Simulation summary

Compound, Case, Theory, Remark, Result
bare (0001) face of ruthenium, "(2,4-dimethylpentadienyl)(ethylcyclopentadienyl)ruthenium adsorbed on a full inhibitor layer of aniline (bound by aniline → C6H6N* + ½ H2; 1.9 per nm²), less one molecule per cell,, 1.57 nm² supercell, gas pressure 10 Pa", transition-state theory on rev-vdW-DF2//r2SCAN+rVV10, not checked against measurements; with estimated vibrations, "log10 of the equilibrium fractional coverage by the intact molecule, ignoring reactions (250 °C) -2.4"
clean TiN(100) surface, "MoF6 adsorbed on a full inhibitor layer of acetylacetone (enol) (bound by Hacac → C5H7O2* + ½ H2; 3.4 per nm²), less one molecule per cell,, 1.78 nm² supercell, gas pressure 10 Pa", transition-state theory on rev-vdW-DF2//r2SCAN+rVV10, not checked against measurements; with estimated vibrations, "log10 of the equilibrium fractional coverage by the intact molecule, ignoring reactions (400 °C) 0.0"
"methylated amorphous SiO2 (a model of SiOCH), with 2.8 Si-CH3 and 1.4 OH per nm²", "MoCl5 adsorbed on a full inhibitor layer of butylphosphonic acid (bound by BuPO3H2 + OH* → PC4H10O3* + H2O; 0.7 per nm²), 1.45 nm² cell, gas at 10 Pa", transition-state theory on rev-vdW-DF2//r2SCAN+rVV10, not checked against measurements; one patch of a glass that a learned potential made; the slab may have a lower form; with estimated vibrations, "log10 of the equilibrium fractional coverage by the intact molecule, ignoring reactions (400 °C) -4.1"
a-HfO2 (6.7 OH/nm²), "HfCl4 adsorbed on a full inhibitor layer of trimethoxy(propyl)silane (bound by Si(nPr)(OMe)3 + H* → SiC5H13O2* + CH4O; 2.5 per nm²), less one molecule per cell,, 1.19 nm² supercell, gas pressure 10 Pa", transition-state theory on optB88-vdW//r2SCAN+rVV10, not checked against measurements; one patch of a glass that a learned potential made; with estimated vibrations, "log10 of the equilibrium fractional coverage by the intact molecule, ignoring reactions (250 °C) 0.0"
a-Al2O3 (7.2 OH/nm²), "bis(tert-butylimido)bis(dimethylamido)molybdenum adsorbed on a full inhibitor layer of butylphosphonic acid (bound by BuPO3H2 + OH* → PC4H10O3* + H2O; 5.4 per nm²), 1.11 nm² supercell, gas pressure 10 Pa", transition-state theory on r2SCAN+rVV10, not checked against measurements; crowded by its periodic images; one patch of a glass that a learned potential made; the reference layer relaxed to a lower form; the slab has a lower form; with estimated vibrations, "log10 of the equilibrium fractional coverage by the intact molecule, ignoring reactions (250 °C) -9.1"
bare (111) face of copper, "pentakis(dimethylamido)tantalum adsorbed on a full inhibitor layer of acetic acid (bound by AcOH → C2H3O2* + ½ H2; 6.7 per nm²), less one molecule per cell,, 1.48 nm² supercell, gas pressure 10 Pa", transition-state theory on rev-vdW-DF2//r2SCAN+rVV10, not checked against measurements; with estimated vibrations, "log10 of the equilibrium fractional coverage by the intact molecule, ignoring reactions (250 °C) -10.4"
a-Si3N4 with 4.3 NH2/nm² and 4.3 NH/nm², "diethyl disulfide adsorbed, 1.16 nm² supercell, gas pressure 10 Pa", transition-state theory on r2SCAN+rVV10, not checked against measurements; one patch of a glass that a learned potential made; the slab has a lower form, "log10 of the equilibrium fractional coverage by the intact molecule, ignoring reactions (250 °C) -6.7"
bare (110) face of tungsten, "WCl5 adsorbed on a full inhibitor layer of (dimethylamino)trimethylsilane (bound by SiMe3(NMe2) → SiC5H14N* + ½ H2; 2.0 per nm²), less one molecule per cell,, 1.48 nm² supercell, gas pressure 10 Pa", transition-state theory on optB88-vdW//r2SCAN+rVV10, not checked against measurements; with estimated vibrations, "log10 of the equilibrium fractional coverage by the intact molecule, ignoring reactions (400 °C) 0.0"
bare (110) face of molybdenum, "MoCl5 adsorbed on a full inhibitor layer of pinacolborane (bound by HBpin → BC6H12O2* + ½ H2; 2.6 per nm²), 1.54 nm² supercell, gas pressure 10 Pa", transition-state theory on rev-vdW-DF2//r2SCAN+rVV10, "not checked against measurements; each molecule is taken to wait as the bound ion; the adsorbed precursor is ionized, so this holds only at about one per cell; with estimated vibrations", "log10 of the equilibrium fractional coverage by the intact molecule, ignoring reactions (400 °C) -0.5"
clean C54-TiSi2(001) surface, "tricarbonyl(trimethylenemethane)ruthenium adsorbed on a full inhibitor layer of pyridine (bound by pyridine → C5H4N* + H*; 3.8 per nm²), less one molecule per cell,, 1.57 nm² supercell, gas pressure 10 Pa", transition-state theory on optB88-vdW//r2SCAN+rVV10, not checked against measurements; the slab has a lower form; with estimated vibrations, "log10 of the equilibrium fractional coverage by the intact molecule, ignoring reactions (250 °C) -6.5"